First-principles data

W (space group Im-3m), ordered alloy with Al on 1 of 16 W sites, neutral W15Al cell of symmetry Pm-3m / r2SCAN / average cell edge a reduced to the host unit cell: 3.159 Å